Simulation summary

malayaite (CaSnSiO5) by DFT (r2SCAN) -> formation energy -2.75 eV/atom